Task: estimate the r²SCAN result for LaSn$_{3}$ deposited on Ge (001).
Answer: specific interfacial energy 0.27 J/m^2

Q: What does r²SCAN give for ZrIr$_{2}$ deposited on SiGe (110)?
A: The specific interfacial energy is 0.25 J/m^2.

Task: estimate the r²SCAN result for Sc$_{3}$Si$_{5}$ deposited on Si (001), with Ge segregation.
Answer: specific interfacial energy 0.86 J/m^2

Task: estimate the r²SCAN result for Er deposited on CdZnTe$_{2}$ (001).
Answer: specific interfacial energy -1.92 J/m^2

Task: estimate the r²SCAN result for TaCr$_{2}$ deposited on AlGaAs$_{2}$ (001).
Answer: specific interfacial energy 1.18 J/m^2

Task: estimate the r²SCAN result for La$_{2}$Sn$_{5}$ deposited on AlN (10$\bar{1}$0).
Answer: specific interfacial energy 1.06 J/m^2

Q: What does r²SCAN give for PdGe deposited on Ge (111)?
A: The specific interfacial energy is 0.93 J/m^2.

Task: estimate the r²SCAN result for Pt$_{2}$Si deposited on Si (110), with P segregation.
Answer: specific interfacial energy 0.38 J/m^2